* tungsten hemiboride (space group I4/mcm, no. 140), under uniaxial strain of +1.5% in the [100] direction: PET-OMAD-S (machine-learned potential) (remark: without LO-TO splitting) top zone-centre optical mode 554 cm^-1
* CaLa2Cu (space group P4/mmm): DFT (r2SCAN) enthalpy of formation -0.04 eV per atom
* Co$_{4}$PtNi (space group P6/mmm, no. 191), 6 GPa: hybrid DFT (HSE06) computed band gap 0.00 eV
* YIr2Zn (space group R3m), on the lattice of YCo2Zn: DFT-PBEsol density of states N(E) averaged over approximately E$_{F}$ ± 0.2 eV 0.919 states/eV per atom, average Fermi velocity 2.650 10⁵ m/s